First-principles data

compound; case; method; remark; surface deformation energy [eV]; deformation energy of the adsorbate [eV]; adsorbate-surface interaction energy relative to the deformed fragments [eV]; Ec^nl contribution to E_ads [eV]; ΔZPE of adsorption [eV]; top harmonic vibrational wavenumber of the adsorbate [cm^-1]
H2 adsorbed on α-cristobalite SiO2(101) with 4.9 F per nm²; coverage 0.61 per nm², intact; r²SCAN+rVV10; -; 0.00; 0.00; -0.07; -0.04; 0.04; 4409
F2 adsorbed on GaN(0001), with NH2 on three in four of the top Ga atoms and NH3 on the rest; coverage 0.95 per nm², intact; r²SCAN+rVV10; "the slab has an unscreened polarization field; at best metastable, as a reacted form is lower in r2SCAN+rVV10"; 0.01; 0.02; -0.17; -0.06; 0.00; 749
MeOH adsorbed on Si(111), with one F on each top Si atom; molecular adsorption, coverage 0.87 nm⁻²; r²SCAN+rVV10; an idealized termination; 0.27; 0.01; -0.67; -0.19; 0.07; 3766